first intermediate in the aqueous cleavage of the Si-Si bond of Si(SiH3)(SnH3)(OH)-SiH3 (a cluster model of SiGeSn) by HF2⁻, 3 further explicit waters, etchant at 1 mol/L, associative path; at this point: adduct by B3LYP-D4/C-PCM => Si-Si bond distance (bond to the leaving group) 2.340 Å, length of the new Si-F bond 1.713 Å, angle between the newly formed bond and the leaving-group bond 101 degrees
transition state in the aqueous cleavage of the Si-Si bond of SiH(SiH3)2-SiH3 (a cluster model of silicon) by water, 4 further explicit waters, in pure water, direct path with no adduct; at this point: Si-O forms, Si-Si breaks and H transfer by B3LYP-D4/C-PCM => Si-Si bond distance (bond to the leaving group) 3.040 Å, magnitude of the imaginary frequency ν‡ 95 cm⁻¹, d(Si–O) of the forming bond 1.727 Å, angle of the bond being formed to the leaving-group bond 80 degrees
first transition state in the aqueous oxidation of the Si-Si bond of SiF3-SiH2CH3 (a cluster model of carbon-doped silicon) by peracetic acid, 3 further explicit waters, etchant at 1 mol/L, multistep oxidation; at this point: Si-O forms and H transfer by B3LYP-D4/C-PCM => Si-Si bond distance (bond to the leaving group) 2.342 Å, magnitude of the imaginary frequency ν‡ 352 cm⁻¹, d(Si–O) of the forming bond 2.084 Å, angle of the bond being formed to the leaving-group bond 89 degrees
second transition state in the aqueous oxidation of the Si-Si bond of Si(OH)2-Si on an edge of a ten-atom cage cut from silicon and capped with H, as on a (100) face (a cluster model of silicon) by H2O2 with F⁻, 3 further explicit waters, etchant at 1 mol/L, its parts already together, multistep oxidation; at this point: Si-Si breaks by B3LYP-D4/C-PCM => Si-Si bond distance (bond to the leaving group) 3.547 Å, magnitude of the imaginary frequency ν‡ 43 cm⁻¹
third intermediate in the aqueous cleavage of the Si-Si bond of SiH2(SiH3)-SiH3 (a cluster model of silicon) by HF2⁻, 6 further explicit waters, etchant at 1 mol/L, associative path; at this point: with the bond broken and a new group on the center by B3LYP-D4/C-PCM => Si-Si bond distance (bond to the leaving group) 4.638 Å
third transition state in the aqueous cleavage of the Si-Si bond of SiF3-SiH2PH2 (a cluster model of phosphorus-doped silicon) by HF2⁻, 3 further explicit waters, etchant at 1 mol/L, associative path; at this point: Si-Si breaks by B3LYP-D4/C-PCM => Si-Si bond distance (bond to the leaving group) 3.546 Å, magnitude of the imaginary frequency ν‡ 50 cm⁻¹
intermediate in the aqueous cleavage of the Si-Si bond of Si(OH)3-SiH2BH3⁻ (a cluster model of boron-doped silicon) by OH⁻, 3 further explicit waters, etchant at 1 mol/L, associative path; at this point: adduct by B3LYP-D4/C-PCM (remark: continuum solvation is poor at so high a charge) => Si-Si bond distance (bond to the leaving group) 2.366 Å
the reactant complex of the gas-phase oxidative addition Ru(cymene) + Si2H6 → Ru(cymene)(SiH3)2, triplet; cymene: p-cymene by ωB97X-V => internuclear distance R(Si-Si) of the bond that undergoes scission 2.34 Å, Mayer bond order of the Si-Si bond cleaved in the reaction 0.94, Ru-Si distance, shorter of the reaction's new bonds 5.36 Å, Mayer BO of the shorter Ru-Si bond created by the reaction 0.00, Ru···Si separation for the longer bond made in the reaction 5.83 Å, MBO of the longer Ru–Si bond formed by the reaction 0.00
Si(OH)3-SiF3 in an aqueous medium, reactant, before attack at the bond written as a dash by B3LYP-D4/C-PCM => Si-Si bond distance (bond to the leaving group) 2.335 Å
third transition state in the aqueous cleavage of the Si-Si bond of SiF3-SiH2CH3 (a cluster model of carbon-doped silicon) by OH⁻, 3 further explicit waters, etchant at 1 mol/L, associative path; at this point: 2 H transfers by B3LYP-D4/C-PCM => Si-Si bond distance (bond to the leaving group) 4.387 Å, magnitude of the imaginary frequency ν‡ 411 cm⁻¹
intermediate along the aqueous H2SO5 oxidation pathway of the Si–Si bond in the silicon model cluster SiH2F-SiH3, 3 further explicit waters, etchant at 1 mol/L, its parts already together, multistep oxidation; at this point: adduct by B3LYP-D4/C-PCM => Si-Si bond distance (bond to the leaving group) 2.363 Å, length of the new Si-O bond 1.964 Å, angle between the newly formed bond and the leaving-group bond 85 degrees
transition state no. 3 in the aqueous OH⁻ reaction that cleaves the homonuclear Si-Si bond of Si(SiH3)2(OH)-SiH3, a silicon cluster model, 4 further explicit waters, etchant at 1 mol/L, associative path; at this point: H transfer by B3LYP-D4/C-PCM => Si-Si bond distance (bond to the leaving group) 3.985 Å, magnitude of the imaginary frequency ν‡ 1037 cm⁻¹
the second transition state in the aqueous cleavage of the Si-Si bond of Si(SiH3)F2-SiH3 (a cluster model of silicon) by F⁻, 2 further explicit waters, etchant at 1 mol/L, associative path; at this point: Si-O forms and Si-Si breaks by B3LYP-D4/C-PCM => Si-Si bond distance (bond to the leaving group) 3.573 Å, magnitude of the imaginary frequency ν‡ 41 cm⁻¹, d(Si–O) of the forming bond 2.823 Å, angle of the bond being formed to the leaving-group bond 99 degrees
second intermediate in the aqueous oxidation of the Si-Si bond of SiF3-SiH2PH2 (a cluster model of phosphorus-doped silicon) by H2O2, 3 further explicit waters, etchant at 1 mol/L, multistep oxidation; at this point: adduct by B3LYP-D4/C-PCM => Si-Si bond distance (bond to the leaving group) 2.364 Å, length of the new Si-O bond 1.775 Å, angle between the newly formed bond and the leaving-group bond 87 degrees